When hydrogen in an interstitial position in periclase (magnesium monoxide) (charge -1, Td symmetry) is calculated with r2SCAN, the mean H–Mg distance (defect H to 4 Mg neighbours) is 1.765 Å and the total spin magnetic moment is 0 Bohr magnetons.